Compound	Symmetry	Case	observed	Theory	Remark	Result
(001)-oriented monoclinic KNdGeS4 surface	P2_1, no. 4	-	-	r²SCAN+rVV10	4f levels left out	valence band maximum below the vacuum level 4.52 eV
(100)-oriented arsenopyrite-type RuSbS surface	-	-	-	r²SCAN+rVV10	-	γ_surf 1.53 J/m2
rock-salt niobium carbide	-	-	-	G₀W₀@r²SCAN	-	inelastic lifetime τ of 2 eV electrons in the G0W0 approximation 7.8 fs; inelastic mean free path (IMFP) of 2 eV electrons from G₀W₀ 4.7 nm; inelastic mean free path (IMFP) of 5 eV electrons from G₀W₀ 2.3 nm; τh at 2 eV (G₀W₀) 13.3 fs; hole IMFP at 2 eV (G0W0) 8.7 nm
hexagonal Sc6MnBi2	P-62m, no. 189	-	-	r2SCAN	-	formation enthalpy -0.50 eV per atom
(111)-oriented monoclinic YCuSi2 surface	C2/m, no. 12	-	-	r2SCAN	-	γ_surf 1.10 J/m2
triclinic BaFe(SO4)2	P-1, no. 2	-	-	r²SCAN+U	-	compression modulus 42 GPa
rock-salt PbTe	Fm-3m	(100) surface	-	r²SCAN+rVV10	-	γ_surf 0.36 J/m2
fluorite-type radium fluoride	-	-	-	Meep, on r²SCAN with the gap of HSE06	-	extinction ratio of the wire-grid polariser at a wavelength of 193 nm 0.1 dB; wire grid polarizer transmission (193 nm) 97 %
ilmenite-type ZnTiO3	R-3	-	band gap = 3.1 eV, density = 5.16 g/cm³	HSE06	-	computed minimum direct band gap 4.88 eV; density 5.19 g cm⁻³; energy relative to competing phases 25 meV atom⁻¹
trigonal GaThSbO6	P312, no. 149	-	-	Boltzmann equation in r²SCAN	-	relative coherence contribution to the lattice thermal conductivity at 300 K (BTE, r2SCAN) 2.32 %; lattice thermal conductivity anisotropy ratio κ_max/κ_min at 300 K (BTE, r2SCAN) 1.01; smallest principal value of the lattice thermal conductivity tensor at 300 K from the Boltzmann transport equation with r²SCAN 9.93 W m-1 K-1; average frequency-normalised phonon linewidth at 300 K (Boltzmann transport, r2SCAN) 1.44 %; Tr(κL)/3 at 300 K from DFT (r2SCAN) and the Boltzmann transport equation 9.97 W m-1 K-1; r²SCAN κl,avg at T = 300 K and grain size d = 20 nm 3.69 W m-1 K-1
tetragonal Au2HgIn2Sn	P-4m2, no. 115	-	-	r2SCAN	-	cell volume per atom 24.0 A^3/atom
rhombohedral ordered ZnSe0.75S0.25	R3m, no. 160	-	-	HSE06	-	cell volume per atom 22.3 A^3/atom
(010)-oriented monoclinic Ga2TeSe2 surface	Cc, no. 9	-	-	r²SCAN+rVV10	-	valence band maximum below the vacuum level 4.99 eV
orthorhombic Rb2Te3	Pnma, no. 62	-	-	HSEsol	-	computed minimum direct band gap 1.56 eV; computed band gap including spin-orbit coupling 1.30 eV; density 4.65 g cm⁻³; energy relative to competing phases -28 meV atom⁻¹
ZrPt8	I4/mmm	(411) surface	-	r2SCAN	-	γ_surf 1.96 J/m2
ScV3O9	C2/c	-	-	Boltzmann equation in the hybrid HSE06	-	mean ratio of phonon linewidth to phonon frequency at 300 K from the Boltzmann equation with HSE06 force constants 15.39 %
orthorhombic ordered Mg0.5Zn0.5S	Pna2_1, no. 33	-	-	r²SCAN with independent particles and HSE06's gap, at long wavelengths	-	Δn(ω→0) in the IPA 0.011; independent-particle refractive index in the long-wavelength limit 2.12
monoclinic LaN2	C2/c, no. 15	-	-	r2SCAN	-	formation enthalpy -1.05 eV per atom
orthorhombic MnFe2Ge3	Cmmm, no. 65	-	-	r2SCAN	-	shear modulus μ 73 GPa; E-modulus 178 GPa
orthorhombic Ba2ZnSb2	Ibam, no. 72	-	-	HSE06 with spin-orbit coupling where it matters, averaged at 300 K, over all directions	-	average hole effective mass (HSE06) 0.47 m₀
Nb2CAs MAX phase	-	-	resistivity = 130 μΩ cm (211 MAX phase, 300 K)	phonons alone in r²SCAN, at 300 K	-	electron MFP at 300 K (r²SCAN, incl. SOC correction if any) 7.3 nm; electron-phonon resistivity ρe-ph at T = 300 K 18.16 uOhm cm
cubic Rb2GeTeO6	Fm-3m, no. 225	-	-	HSE06	-	computed bandgap 0.00 eV
tetragonal Zr3GeO8	I-42m, no. 121	-	-	G₀W₀@r²SCAN, with spin-orbit coupling where it matters, at 300 K	-	G0W0 hole density-of-states effective mass 3.62 m₀
rhombohedral bismuth ferrite	R3c, no. 161	-	-	r²SCAN, with HSE06's ε∞	-	largest g33 over all crystal orientations 133.7 mV m/N; maximum thickness-mode coupling k_t² for longitudinal bulk acoustic waves 37.3 %; k²_max (thickness-shear mode) 65.4 %; (e31,f²/ε)_max 65.5 GPa
monoclinic Ag2NiGeO4	P2/m, no. 10	-	-	r²SCAN+U	-	density 7.19 g cm⁻³; energy relative to competing phases -37 meV atom⁻¹
MgTiV(PO4)3	R3c	temperature: 300	-	Boltzmann equation in the hybrid HSE06	without scattering by spins	HSE06-BTE ⟨κl⟩ at 300 K 3.54 W m-1 K-1; lowest directional lattice thermal conductivity at 300 K from the Boltzmann transport equation with HSE06 3.19 W m-1 K-1; ratio of κL along the most conductive direction to that along the least conductive at 300 K (Boltzmann transport, HSE06) 1.17
tetragonal AgZnInSe3	I-42d, no. 122	-	-	HSE06	-	magnetic moment 0.00 μB per atom
3R-cuprous ferrite	-	-	-	PBEsol+U, on the structure from r²SCAN+U	-	electronic contribution to the dielectric constant 10.00
trigonal scandium tellurate (Sc2TeO6)	P321, no. 150	-	-	r2SCAN	-	lattice thermal conductivity along the a axis at 300 K from the Boltzmann transport equation with r2SCAN 6.92 W m-1 K-1; component of the lattice thermal conductivity tensor along b at 300 K (DFT-r2SCAN, BTE) 6.92 W m-1 K-1; c-axis lattice thermal conductivity at 300 K from the Boltzmann transport equation with r2SCAN 7.89 W m-1 K-1; thermal-conductivity-weighted median phonon mean free path at 300 K from r2SCAN BTE calculations 63.1 nm; isotropic average of the lattice thermal conductivity tensor at 300 K without isotopic disorder (phonon Boltzmann equation, r2SCAN meta-GGA) 7.32 W m-1 K-1; relative weight of four-phonon processes in the scattering of heat-conducting phonons at 300 K (r2SCAN Boltzmann transport) 2.1 %
(103)-oriented tetragonal Nb4MoMn surface	P4/mmm, no. 123	no spin	-	r2SCAN	-	WF 4.51 eV
monoclinic Dy3SbO3	C2/m, no. 12	-	-	r²SCAN+rVV10	-	formation enthalpy -3.20 eV per atom
Ti2Cu3	P4/nmm	-	-	r²SCAN+rVV10	-	magnetic moment 0.00 μB per atom